When orthorhombic V2BaO6 [Pnma] is calculated with r²SCAN, the shear elastic modulus is 34 GPa and the elastic modulus is 86 GPa.
We ran r²SCAN on ErPd2Ge [Pnma] and found that its shear elastic modulus is 48 GPa and its elastic modulus is 129 GPa.
When triclinic Pt17RhLa27 [P1] is calculated with r²SCAN, the shear elastic modulus is 12 GPa and the elastic modulus is 35 GPa.
When monoclinic ZnNi2Fe5Sb16 [P2/m] is calculated with r²SCAN, the shear elastic modulus is 45 GPa and the elastic modulus is 112 GPa.